Task: estimate the r2SCAN+U+rVV10 result for CoCO3 (cobalt carbonate) (space group R-3c).
Answer: E_f -1.51 eV per atom
As measured, CoCO3 (R-3c) has a formation enthalpy of -1.456 eV/atom (hexagonal, 298 K).

Task: estimate the r²SCAN result for α-gallium germanium telluride.
Answer: E_f -0.30 eV per atom

Q: What does r²SCAN give for YAlWO6 (space group P312)?
A: The E_f is -3.07 eV per atom.

Task: estimate the r²SCAN result for AsSeI (space group P3m1).
Answer: E_f -0.13 eV per atom

Task: estimate the r²SCAN result for Na8Tl3In3Ga2 (space group R3m).
Answer: E_f -0.17 eV per atom

Q: What does HSEsol give for Ba3GeCl2 (space group Pnma)?
A: The E_f is -1.65 eV per atom.

Task: estimate the r²SCAN result for Li2ZrN2 (lithium zirconium nitride) (space group R-3m).
Answer: E_f -0.95 eV per atom

Q: What does PBE give for MnV(BO3)2 (space group R-3)?
A: The E_f is -2.15 eV per atom.

Task: estimate the r²SCAN result for BaFe4O7 (space group P312).
Answer: E_f -1.97 eV per atom

Task: estimate the r2SCANh result for PdAs2O6 (palladium metaarsenate) (space group P-31m).
Answer: E_f -1.12 eV per atom

Task: estimate the r²SCAN result for Ti5Si2C3 MAX phase.
Answer: E_f -0.90 eV per atom

Q: What does r2SCAN+U give for FeRe2O8 (iron(II) perrhenate) (space group P-1)?
A: The E_f is -1.81 eV per atom.

Q: What does PBE give for LuAlB2O6 (space group C2/c)?
A: The E_f is -2.84 eV per atom.

Q: What does r2SCAN+rVV10 give for SrCuO2Br (space group Cmcm)?
A: The E_f is -1.82 eV per atom.

Q: What does r²SCAN give for Li2CaRh4Ge2 (space group I4/mmm)?
A: The E_f is -0.48 eV per atom.

Q: What does r2SCAN+rVV10 give for Li2HfI6 (space group C2)?
A: The E_f is -1.17 eV per atom.

Task: estimate the r²SCAN result for Fe4(OH)3Cl5 (space group P1).
Answer: E_f -1.13 eV per atom

Task: estimate the HSEsol result for Rb2CuInBr6 (space group Fm-3m).
Answer: E_f -1.23 eV per atom

Q: What does rev-vdW-DF2 give for Cu6GeTe2 (space group R-3m)?
A: The E_f is 0.02 eV per atom.

Task: estimate the PBE result for Hf4Ta2V7Mo5 (space group C2/m).
Answer: E_f -0.13 eV per atom

Task: estimate the r²SCAN result for KAlH4 (space group I41/amd).
Answer: E_f -0.25 eV per atom
Experiment gives KAlH4 (Pnma) a formation enthalpy of -0.3173 eV/atom (single crystal, 298 K).

Task: estimate the r²SCAN result for Ti3Cr3BP2 (space group P-62m).
Answer: E_f -0.82 eV per atom

Task: estimate the r2SCAN+U result for LiVBO4 (space group Cmcm).
Answer: E_f -2.51 eV per atom

Task: estimate the r2SCAN+U result for Li2VSiO5 (lithium vanadyl silicate) (space group C2/m).
Answer: E_f -2.66 eV per atom